First-principles data

With HSE, we obtain for a vacancy–Si defect pair (VN–SiGa) in wurtzite GaN (P6₃mc, No. 186) a total magnetization for charge state q = +2 of 0 μB, a total magnetization for charge state q = +1 of 1 μB and a total magnetization for charge state q = 0 of 0 μB.
With HSE, we obtain for a substitutional Al impurity at the Zn site (AlZn) in monoclinic ZnGaInO₄ (P2/m, No. 10) (alloy with ordered site occupancy) a total magnetization for charge state q = +1 of 0 μB.
With HSE, we obtain for Ba on Hf's site next to W on Hf's site in monoclinic HfO2 (P21/c) (remark: the host may rearrange around Ba_Hf–W_Hf(+3); another spin is within 0.1 eV) a total magnetization for charge state q = +3 of 3 μB.
Calculations on Ga on As's site next to Ga on As's site in zinc-blende GaAs (F-43m) with HSE (remark: another spin is within 0.1 eV) yield a total magnetization for charge state q = +1 of 1 μB and a total magnetization for charge state q = 0 of 2 μB.
With HSE, we obtain for an O–Te defect pair (Oᵢ–Te_{Si}) in c-Si a total magnetization for charge state q = +2 of 0 μB, a total magnetization for charge state q = +1 of 1 μB and a total magnetization for charge state q = 0 of 0 μB.
With HSE, we obtain for a Sc–O defect pair (ScSi–OC) in 4H-SiC (P6₃mc, No. 186) a total magnetization for charge state q = +1 of 0 μB, a total magnetization for charge state q = 0 of 1 μB and a total magnetization for charge state q = -1 of 0 μB.
With HSE, we obtain for a Zr–Ti defect pair (ZrAl–TiAl) in w-AlN a total magnetization for charge state q = +2 of 0 μB, a total magnetization for charge state q = +1 of 1 μB, a total magnetization for charge state q = 0 of 2 μB and a total magnetization for charge state q = -2 of 0 μB.
Calculations on a H–Al defect pair (Hᵢ–Al_{Zr}) in monoclinic ZrO₂ (P2₁/c, No. 14) with HSE (remark: the host may rearrange around Al_Zr–H_i(+2)) yield a total magnetization for charge state q = +2 of 2 μB.
With HSE, we obtain for a Ti–N defect pair (TiGa–NO) in monoclinic Ga₂O₃ (remark: N_O–Ti_Ga(+4) may not be converged) a total magnetization for charge state q = +4 of 0 μB.
Calculations on an Y–Ti defect pair (YZr–TiHf) in monoclinic ordered Hf₀.₅Zr₀.₅O₂ (Pc, No. 7) (alloy with ordered site occupancy) with HSE yield a total magnetization for charge state q = 0 of 1 μB, a total magnetization for charge state q = -1 of 0 μB, a total magnetization for charge state q = -2 of 1 μB and a total magnetization for charge state q = -3 of 2 μB.
With HSE, we obtain for S on N's site next to a vacancy of N in BN (F-43m) (remark: S_N–v_N can rearrange into a lower defect) a total magnetization for charge state q = +2 of 0 μB and a total magnetization for charge state q = +1 of 1 μB.
Calculations on an oxygen divacancy (VO–VO) in orthorhombic Si₂N₂O (Cmc2₁, No. 36) with HSE yield a total magnetization for charge state q = +2 of 0 μB, a total magnetization for charge state q = 0 of 0 μB, a total magnetization for charge state q = -1 of 1 μB and a total magnetization for charge state q = -2 of 0 μB.
With HSE, we obtain for a Mg–Li defect pair (MgZn–LiZn) in wurtzite ZnO (P6₃mc, No. 186) a total magnetization for charge state q = 0 of 1 μB and a total magnetization for charge state q = -1 of 0 μB.
Calculations on substitutional N (NC) in cubic C (Fd-3m, No. 227) with HSE yield a total magnetization for charge state q = +1 of 0 μB, a total magnetization for charge state q = 0 of 1 μB and a total magnetization for charge state q = -1 of 0 μB.
With HSE, we obtain for Al on Ti's site in anatase TiO2 (I41/amd) (remark: the host may rearrange around Al_Ti(+1)) a total magnetization for charge state q = +1 of 2 μB.
With HSE, we obtain for a P–P defect pair (PTe–PTe) in zinc-blende ZnTe (remark: another spin is within 0.1 eV) a total magnetization for charge state q = 0 of 0 μB.